{"compound": "CdI2-type SiS2", "space_group": "P-3m1", "method": "HSE06+D3", "theoretical lowest direct bandgap [eV]": 2.89, "volumetric mass density [g/cm^3]": 2.97, "energy relative to competing phases [meV/atom]": 39, "expt.": "SiS2 (orthorhombic, Ibam): density = 2.04 g/cm³"}